First-principles data

r²SCAN+rVV10 gives a freestanding ZrO2 membrane with (011) faces and 8 cation layers, derived from the polar oIII polymorph (Pca2_1) (polar axis c, 1×2 cell, with 1 × (OH⁻ added on the positive face and H⁺ added on the negative face) per 76 Å² cell) (remark: not checked against measurements; sensitive to the arrangement of H; the k-mesh can miss a band edge) a bulk-referenced electron affinity (positive polarization face) of 2.25 eV and an electron affinity from the bulk CBM at the negative polar surface of 2.34 eV.